Calculations on orthorhombic ScRu [Imma] with r²SCAN yield a CIE 1976 lightness of 78, an a* of -1, a yellowness (b*) of 1 and a CIELAB chroma C* of 1.
Calculations on rhombohedral BaTa2V2O11 [R-3m] with r²SCAN yield a C11 of 185 GPa, a C12 of 83.9 GPa, a C13 of 55.7 GPa, a C33 of 121 GPa, a C44 of 40.1 GPa and a C14 of 12.1 GPa.